Computed values

1. zinc-blende BP [F-43m], Ba on B's site: r2SCAN with HSE06 band edges (remark: not converged with the cell's size; this method missed its lab check) (+/0) level relative to the valence band maximum 0.56 eV, (+/0) level's depth below the conduction band minimum 1.40 eV
2. W(110)/a-SiO$_2$/W(110) stack with 1.8 extra O atoms per nm², O atom (bonded to 2 Si at 1.62 to 1.65 Å with an angle of 141°; 1.9 Å from the defect's centre; 3.3 Å into the amorphous SiO2 from the electrode's outer plane) at an O vacancy (1.7 Å into the amorphous SiO2 from the electrode's outer plane) in a stack: LAK ΔSCF on r2SCAN geometries (remark: atoms' shifts narrowly missed their lab check; one small model of the interface; the stack has a lower, rebuilt form) defect-induced shift in the O 1s binding energy of the same atom -0.72 eV
3. additional rhodium atom in the amorphous ZrO$_2$ matrix, charge q = +1, average of all cells: r2SCAN (remark: not checked against measurements; a learned potential made the glass; an electronic state is unsure; a lower path may be missing) migration barrier over 10 Å from the lowest-energy site 2.68 eV
4. the product complex of the gas-phase ligand exchange Rh(hfac)(CO)2 + SiH2I2 → RhI(CO)2 + SiH2IOC(CF3)(CHC(CF3)(O)), singlet; hfac: hexafluoroacetylacetonate: ωB97X-D3(BJ) entropy relative to the separated reactants at 298 K and 1 bar -182.8 J/(mol K), Rh···I separation in the additional bonding contact between the reactants 2.64 Å, Mayer bond order of the additional Rh–I bond between the two reactants 0.58, sum of Hirshfeld atomic charges Σq over the fragment from reactant 1 0.11 e
5. the gas-phase oxidative addition Rh(EtCp) + CH3CH2I → Rh(C2H5)(EtCp)I: PW6B95-D3(BJ)//ωB97X-D3(BJ) (remark: the same calculation in ωB97M-V missed its lab check on activation energies; backside and radical paths weren't searched) enthalpy of activation at 298 K (triplet pathway, from separated reactants) -61.6 kJ/mol
6. gas-phase protolysis Ti(N(CH3)2)4 + CH3CH(CH3)OH → Ti(CH3CH(CH3)O)(N(CH3)2)3 + HN(CH3)2: r2SCAN-D4//ωB97X-D3(BJ) (remark: the same calculation in ωB97M-V missed its lab check on transition metals' reaction enthalpies) ΔH of reaction at 298 K -67.3 kJ/mol
7. (001) face of germanium (2×1 structure, rest of the surface covered with H), band of the umbrella of GeH3 bonded to Ge (2 modes per cell) at the reacting site after the step Ge2H6(g) → GeH3* + GeH3* (at the two atoms of one dimer (bare Ge and bare Ge)), cell covering 2.6 square nanometres: r2SCAN+rVV10 (remark: the product may have lower forms) intensity-weighted harmonic frequency ΣI_iω_i/ΣI_i 762 cm⁻¹, harmonic wavenumber after deuteration (H → D) 547 cm⁻¹
8. amorphous form of Ga$_2$O$_3$, Ga atom (bonded to 5 O; 3.97 Å from the defect) at interstitial H (charge -1; as H on metal; nearest metals Ga at 1.5 Å, Ga at 2.6 Å, Ga at 3.4 Å, Ga at 3.4 Å and Ga at 3.5 Å): HSE06 on r2SCAN geometries (remark: such values missed their lab check; a learned potential made the glass; usually not the lowest form at this charge; the sign means little, as η is near 1) ⁷¹Ga quadrupolar coupling constant C_Q -6.9 MHz
9. additional potassium atom in the amorphous Ta$_4$N matrix, initial guess: largest voids, structure relaxed, mean across sites: RPBE on r2SCAN geometries (remark: the same calculation in r2SCAN missed its lab check; a learned potential made the glass; some hops end in hardly any well; single hops understate the barrier to diffusion) smallest single-jump activation barrier 1.82 eV, E$_{sol}$(TS) of the lowest-barrier hop, ref. bulk K 6.90 eV
10. TaAs [I4$_1$md], substrate-free layer, 4.1 nm thick, parallel to the (001) plane, 28-atomic-layer slab, asymmetrically terminated, topmost layer Ta: RPBE on rescaled r2SCAN geometries (remark: this method missed its lab check on elements' work functions; the relaxation wasn't fully converged) electron work function W, mean of the top and bottom sides 4.45 eV
11. Ta2N [P-3m1], free-standing 0.46 nm diameter [0001] nanowire, 6 atoms per repeat, as Ta4N2: RPBE on rescaled r2SCAN geometries largest atomic moment, m$_{max}$ 0.09 μ_B, min. on-site moment μ$_{min}$ (negative if antiparallel to μ$_{max}$) 0.00 μ_B, net total of the atom-resolved magnetic moments (6-atom cell) 0.22 μ_B
12. TaN [P-6m2], K diffusion by exchange with a vacancy, on the Ta sublattice, in a pair with one Ta vacancy: PBEsol on r2SCAN geometries (remark: not checked against measurements; a structure wasn't relaxed in its final electronic state; activation energies built on it missed their lab check) migration barrier within the (001) plane 3.76 eV, upper bound on the barrier to 3D long-range migration, E$_m$ 4.14 eV, energy of the highest solute–vacancy exchange transition state above the lowest-energy solute–vacancy pair 0.27 eV
13. gas-phase dissociative ionization e⁻ + AlH(NMe2) → AlH + NMe2⁺ (rearranged) + 2 e⁻: PBE0-D3(BJ)//ωB97X-D3(BJ) (remark: not checked against measurements) reaction threshold energy from thermochemistry at 0 K 8.40 eV
14. wurtzite GaN [P6$_3$mc], Os atom occupying a Ga lattice site (OsGa), charge +3, spin 1, about C3v symmetry, nucleus: Ga with 4 N at 1.91 to 2.09 Å, 3.24 Å from the atom with the most spin, mean of 3 alike: r2SCAN on HSE06 geometries (remark: the isotropic part lacks core polarization; in a test radical the isotropic part was over 25% off the all-electron value) ⁶⁹Ga isotropic hyperfine coupling 25.9 MHz, dipolar hyperfine coupling T(⁶⁹Ga) (A∥ = A$_{iso}$ + 2T) 4.19 MHz
15. Ti$_3$SiC$_2$ [P6$_3$/mmc], Mo diffusion by exchange with a vacancy, on the Si sublattice, in a pair with one Si vacancy: r2SCAN (remark: this method missed its lab check; diffusion in real samples may be far faster) Q with thermal equilibrium vacancies (relative to bulk Si) 3.15 eV
16. ZB GaAs, Ir atom occupying a Ga lattice site (IrGa), 1 × 10²⁰ cm⁻³ defects in the +1 charge state, 1 unpaired electron each, excluding scattering by free carriers: PBEsol (partly with r2SCAN force constants) + T-matrix and Boltzmann transport (remark: the same calculation in r2SCAN missed its lab check on dopants that give free carriers; the defect's scattering is probably a little low; leaves out scattering by the defect's spin or reorientation; rough, as its electronic state depends on the k-points) lattice thermal conductivity κ$_L$ at room temperature including only the force-constant perturbation of the defect 16.6 W/(m·K)
17. rhombohedral LaAlO$_3$ [R-3c], Sr atom occupying a La lattice site (SrLa), most favourable atomic arrangement for each defect charge: HSE06 (remark: rough, as the host's stress is far from linear; the supercell may bias an open shell's anisotropy; not checked against measurements) lowest principal value of the force dipole tensor at defect charge q = 0 (positive when it dilates the crystal) -3.0 eV, intermediate eigenvalue of the elastic dipole tensor in charge state 0 (positive for lattice expansion) 2.1 eV, P$_1$ in the 0 charge state (elastic dipole principal values ordered P$_1$ ≥ P$_2$ ≥ P$_3$, positive for dilatation of the crystal) 3.3 eV
18. gaseous ScCl3(SMe2), name: trichloro(dimethyl sulfide)scandium: binary-encounter-Bethe (BEB) theory on G0W0 levels//ωB97X-D3(BJ) (remark: not checked against measurements) total electron impact ionisation cross-section at 12 eV 0.438 Å², total electron impact ionisation cross-section at 15 eV 3.71 Å², total electron impact ionisation cross-section at 20 eV 9.36 Å², total electron impact ionisation cross-section at 30 eV 17.0 Å², total electron impact ionisation cross-section at 50 eV 22.7 Å², total electron impact ionisation cross-section at 70 eV 23.6 Å²
19. hydrogenated amorphous carbon with 36 atomic percent hydrogen (simulated as C$_{96}$H$_{54}$), reaction C=C + NH3 → C(NH2)-CH of one molecule with one C=C bond, at one 1.35 Å bond picked for a low transition state and for a low product, with the attacked C bonded to 1 H and 2 C, and the double bond's other C to 1 H and 2 C at angles of 118° and 126° to the bond: r2SCAN on r2SCAN+rVV10 geometries (remark: barely checked against measurements; the glass is a bond-switching model; probably about 0.2 eV too low, to judge by coupled cluster on molecules) ΔE‡ (relative to the separated gas molecule and glass) 1.90 eV, activation energy relative to the molecule's lowest-energy state next to the bond 2.11 eV
20. RuAl [Pm-3m], Ir migration by the vacancy mechanism, on Al's site, paired with a vacancy of Al: RPBE on r2SCAN geometries (remark: not checked against measurements; the vacancy wasn't relaxed in its final electronic state; in the lowest pair an atom of Ru has filled the Al vacancy and left its own site empty) E$_b$(solute–vacancy), with E$_b$ > 0 for attraction 0.90 eV
21. Ar at the Σ5 symmetric tilt grain boundary with [001] tilt axis and (210) GB plane in bcc Mo, one impurity atom per 0.89 nm²: r2SCAN (remark: only its sign was checked against measurements) Rice-Wang change in work of separation per solute atom, solute left in its as-cleaved position (negative if embrittling) -6.41 eV, Δ(2γ_int), solute left at its as-cleaved site -1.16 J/m^2
22. beta-Si$_3$N$_4$, Hf–vacancy defect pair (HfSi–VN), N site, CN = 3 (Si), d$_{avg}$ = 1.73 Å, M = 1 μB (q = 0), 0 μB (q = -1): DD-r2SCAN (remark: such values missed their lab check) spectral width of the emission at T = 0 K (e⁻ capture, initial q = 0) 0.54 eV, free-to-bound emission linewidth at 0 K (hole capture in charge state -1) 0.53 eV
23. HI* → H* + I* bond scission on Si-terminated NbSi$_2$ (10-12) pre-covered with 9.8 Si nm⁻², 1.53 nm² of surface per periodic cell: rev-vdW-DF2 (remark: this method missed its lab check on clean surfaces' barriers; no saddle, as the path falls straight to the products; the top lies below the separated reactants or products) proposed-path E$_{max}$ relative to infinitely separated product adsorbates 1.54 eV, energy of the highest point on the proposed path relative to the gas-phase reactant -0.41 eV
24. a free-standing (110) film of 4 cation layers cut from rutile (P42/mnm) TiO2, 2×1 cell, with 1 × (O replaced by 2 Cl) on each face per 38 Å² cell: r2SCAN+rVV10 (remark: not checked against measurements; these methods wrongly put other TiO2 phases below rutile) energy relative to bulk rutile (P42/mnm) and free HCl and H$_2$O at 0 K 136.7 meV per cation
25. indium gallium oxide (amorphous, 2 In per 1 Ga), O atom (of those within 4 Å) whose 1s level changes most at an O vacancy (charge 0): LAK with a full core hole on r2SCAN geometries (remark: such values missed their lab check; a learned potential made the glass; some sites may ionize in a larger cell; some sites aren't minima in HSE06; some sites include a lasting rearrangement of the glass) mean O K-edge absorption onset over 29 sites (cross-section threshold 0.25 Mb, 1 eV broadening, calibrated to the measured ZnO peak) 531.57 eV, onset energy E$_{onset}$ of the O K absorption edge at 0.25 Mb (smallest of 29 site values, 1 eV broadening, calibrated against the measured ZnO peak) 530.89 eV, upper end of the range of oxygen K-edge onsets across 29 sites (defined at 0.25 Mb, 1 eV spectral broadening, energy axis calibrated with the measured ZnO peak) 532.77 eV, 1σ dispersion in the onset position of the oxygen K absorption edge over 29 sites 0.47 eV, onset energy of oxygen K-shell absorption (0.25 Mb crossing, 1 eV spectral broadening, calibrated with the measured ZnO peak, average of the 4 atoms with bonds to 2 In and 1 Ga) 531.19 eV, onset energy of oxygen K-shell absorption (0.25 Mb crossing, 1 eV spectral broadening, calibrated with the measured ZnO peak, average of the 6 atoms with bonds to 2 In and 2 Ga) 531.84 eV
26. Al(CH$_3$)$_3$Cl* → Al(CH$_3$)$_3$* + Cl* on θ-CuAl$_2$(101) (Al/Cu-terminated): rev-vdW-DF2 (remark: this method missed its lab check; only an estimate, as no saddle converged) E$_a$ from the adsorbed reactant 0.16 eV
27. AlN(10-10) slab, otherwise clean, reaction OH* → O* + H* (decomposition of an adsorbed fragment; the group's H moves to a surface N atom that is three or more bonds from its site, and its O atom bonds to a surface Al atom that is two bonds from its site) at two bonded surface atoms (Al-OH and N-H), calculated in a cell of 1.23 square nanometers: HSE06-D3(BJ)//r2SCAN+rVV10 (remark: its k-points omit Γ, so the gap may be too wide) calculated E$_{LUMO}$ − E$_{HOMO}$ of the thin slab before the step (surface states counted) 4.19 eV, highest occupied level of the slab relative to the vacuum level before the reaction -6.56 eV, slab LUMO energy relative to vacuum before the reaction step -2.37 eV, calculated electronic gap of the thin slab model with its surface states after reaction and before any product desorbs 3.90 eV
28. acid attack by aqueous H$_3$O⁺ on the silicon nitride model cluster SiF$_3$-NHSiH$_3$ with hydrolysis of its Si–N bond, no added explicit waters, c(etchant) = 1 mol dm⁻³, via an associative pathway: B3LYP-D4/C-PCM (remark: this method missed its lab check; with so few waters the barrier may be far off; ωB97M-V's Si-N barriers are far below those from measured etch rates) Gibbs free energy rise ΔG (25 °C, between the two barrier-defining points of ωB97M-V) 92.1 kJ/mol
29. amorphous indium gallium zinc oxide with an atomic ratio of In:Ga:Zn = 3:1:1, In atom (bonded to 5 O; 3.39 Å from the defect) at interstitial H (charge -1; as H on metal; nearest metals Ga at 1.8 Å, In at 1.9 Å, Zn at 3.0 Å, In at 3.4 Å and In at 3.4 Å): r2SCAN (remark: such values missed their lab check, which had only other elements; a learned potential made the glass; usually not the lowest form at this charge) nuclear quadrupole interaction constant C_Q(¹¹⁵In) 224 MHz, EFG asymmetry parameter η 0.82
30. amorphous indium gallium zinc oxide with an atomic ratio of In:Ga:Zn = 4:1:1, Ga atom (bonded to 4 O at 1.84 to 1.88 Å), no defects, quench #7: HSE06 on r2SCAN geometries (remark: such values missed their lab check; a learned potential made the glass) ⁷¹Ga quadrupolar coupling constant C_Q 12.7 MHz
31. α-Al$_2$O$_3$, F–Mg defect pair (FO–MgAl), charge -1, spin 1/2, about C1 symmetry, nucleus: O with 4 Al at 1.85 to 2.02 Å, 2.02 Å from the atom with the most spin: r2SCAN on HSE06 geometries (remark: this charge is never the stable one) ¹⁷O quadrupole coupling constant 2.33 MHz, Voronoi atomic spin population ρ 0.046 electrons
32. bixbyite In2O3 [Ia-3], Te on O's site, charge +1, spin 1/2, about C1 symmetry, nucleus: In with 5 O at 2.08 to 2.28 Å and 1 Te at 3.06 Å, 3.06 Å from the atom with the most spin: DD-PBE0 on HSE06 geometries (remark: this charge is never the stable one; the isotropic part lacks core polarization) ¹¹⁵In isotropic hyperfine constant 554 MHz, ¹¹⁵In anisotropic HF coupling A$_{aniso}$ (A∥ = A$_{iso}$ + 2A_aniso) 25.3 MHz